bilayer Ni2AsTe2 by r2SCAN+rVV10 (remark: this method failed a lab check: work of separation) → interlayer separation energy 0.378 J/m2
C-type Pr2O3(110)/GdScO3(100) heterojunction by r2SCAN+rVV10 with HSE06 band edges (remark: 4f levels left out) → VBO (Pr2O3 relative to GdScO3) -0.0267 eV, CBO (Pr2O3 relative to GdScO3) -1.26 eV
La2SnTe [C2/c] by r2SCAN+rVV10 → bulk modulus 52 GPa
BaF2(111) covered by AuSn(0001) by r2SCAN+rVV10 (remark: this method failed a lab check: work of separation) → work of interfacial separation 0.524 J/m2
monoclinic Ga2O3(100) covered by CrN(100) by r2SCAN+rVV10 → work of interfacial separation 2.72 J/m2, shortest distance across the interface 2.02 Å, potential step due to the interface dipole -0.00276 eV
Mg3BN3(10-12) with an Au(110) overlayer by r2SCAN+rVV10 with HSE06 band edges (remark: this method failed a lab check: a barrier's change between two metals on one substrate) → Schottky barrier Φn 1.67 eV, Schottky barrier Φp 0.905 eV
InGaP2(100) [zincblende (110)]/BaSnO3(110) heterojunction by r2SCAN+rVV10 with HSE06 band edges → VBO (InGaP2 relative to BaSnO3) 2.93 eV, CBO (InGaP2 relative to BaSnO3) 2.13 eV
AgInO2(01-12) covered by Al(100) by r2SCAN+rVV10 (remark: this method failed a lab check: work of separation) → work of interfacial separation 2.03 J/m2
Sc on GaP(001) by r2SCAN with HSE06 band edges (remark: this method failed a lab check: a barrier's change between two contacts on one III–V crystal; this method failed a lab check: a barrier's change between two nitrides or other such compounds on Si or Ge) → Schottky barrier Φn 0.745 eV, Schottky barrier Φp 1.49 eV
Hf on ZnSe(110) by r2SCAN with HSE06 band edges (remark: this method failed a lab check: a barrier's change between two contacts on one III–V crystal; this method failed a lab check: a barrier's change between two nitrides or other such compounds on Si or Ge) → Schottky barrier Φn 0.512 eV, Schottky barrier Φp 1.78 eV
P-3m1 Tm2O2S(0001) on Fm-3m Cs2PtCl6(111) by r2SCAN+rVV10 → work of interfacial separation 0.391 J/m2, shortest distance across the interface 3.20 Å, potential step due to the interface dipole 0.825 eV
cubic LaAlO3(110) covered by SrHg(110) by r2SCAN+rVV10 (remark: this method failed a lab check: work of separation) → work of interfacial separation 1.60 J/m2
cubic ZrO2(111) covered by AgScO2(0001) by r2SCAN+rVV10 → work of interfacial separation 0.876 J/m2, shortest distance across the interface 2.03 Å, potential step due to the interface dipole 0.370 eV
In(101) on LaAlO3(10−10) (rhombohedral perovskite structure) by r2SCAN+rVV10 (remark: this method failed a lab check: a work of adhesion's change between two substrates) → work of separation (WoS) 0.690 J/m2, interfacial work of adhesion (bounded above by 2γ of the metal) 0.690 J/m2
AlAs(110) covered by LaNi2(110) by r2SCAN+rVV10 → shortest distance across the interface 2.30 Å, potential step due to the interface dipole -1.99 eV
Pb/InAs(001) contact by r2SCAN → specific interfacial energy 0.465 J/m2
R-3 CaPtF6(11-20) on Fm-3m CsF(100) by r2SCAN+rVV10 with HSE06 band edges → VBO (CaPtF6 relative to CsF) -1.51 eV, CBO (CaPtF6 relative to CsF) -4.21 eV
c-BN(111)B covered by CoGa3(111) by r2SCAN+rVV10 (remark: this method failed a lab check: work of separation) → work of interfacial separation 2.37 J/m2
GdScO3(001) with a ScPt3(110) overlayer by r2SCAN+rVV10 with HSE06 band edges (remark: this method failed a lab check: a barrier's change between two metals on one substrate; 4f levels left out) → Schottky barrier Φn 3.60 eV, Schottky barrier Φp 2.68 eV
KNdTe2(0001) with a Ni2In3(0001) overlayer by r2SCAN+rVV10 with HSE06 band edges (remark: this method failed a lab check: a barrier's change between two metals on one substrate; 4f levels left out) → Schottky barrier Φn 0.412 eV, Schottky barrier Φp 1.18 eV
P43212 Y2Ge2O7(100) on P63mc CdSe(10-10) by r2SCAN+rVV10 → work of interfacial separation 0.929 J/m2, shortest distance across the interface 2.16 Å, potential step due to the interface dipole -0.0560 eV
GdTaO4(001) covered by InTe(111) by r2SCAN+rVV10 (remark: this method failed a lab check: work of separation) → work of interfacial separation 0.478 J/m2
Cs2S(100) covered by TiN(100) by r2SCAN+rVV10 (remark: this method failed a lab check: work of separation) → work of interfacial separation 0.283 J/m2
HfSi2(021) covered by Sn(110) by r2SCAN+rVV10 → work of interfacial separation 1.44 J/m2, shortest distance across the interface 2.56 Å, ΔΦ (Sn relative to HfSi2) -0.333 eV